Calculated properties

Formula; Symmetry; Case; Method; Remark; Substitution energy [eV]
HfSnS2Se2; P3m1; substitutional Ga impurity at the Sn site (GaSn), substituted fraction x = 1/4; LDA; doubtful: it includes the strain energy of another functional's geometry; 0.17
Ge5Si9; R3m; substitutional P impurity at the Ge site (PGe) (site 1 of 5), substituted fraction x = 1/15; r²SCAN; doubtful: it includes the strain energy of another functional's geometry; 0.51